When thermal atomic layer deposition of Ru on Ru(0001) using Ru(PF<sub>3</sub>)<sub>5</sub>, O<sub>2</sub> and H<sub>2</sub>, pulsed in that order (doses: 10 Pa for 2 s then 100 Pa for 10 s then 100 Pa for 10 s, with 5 s purges) is calculated with a mean-field microkinetic model on optB88-vdW//rev-vdW-DF2 (worse than guessing on published processes) (remark: this model missed its lab check; no growth of Ru; that may be false, as this functional puts deposition too far uphill; not yet steady), the net number of Ru atoms deposited per unit area per cycle at 400 °C is 0.0078 atoms/nm².
When thermal ALD of RuSi on Ru/Si-terminated CsCl-type RuSi(110) from Ru(EtCp)2, then SiH3CH3 (doses: 10 Pa for 2 s then 100 Pa for 10 s, with 5 s purges) is calculated with a mean-field microkinetic model on optB88-vdW//rev-vdW-DF2 (worse than guessing on published processes) (remark: this model missed its lab check; growth from the precursor alone may be false; the model has no sink for the precursor's carbon, so any that stays limits growth; no growth of RuSi, with solid SiC favoured; that may be false, as this functional puts deposition too far uphill; not yet steady), the net number of Ru atoms deposited per unit area per cycle at 300 °C is 0.00 atoms/nm² and the net number of Si atoms deposited per unit area per cycle at 300 °C is 0.0050 atoms/nm².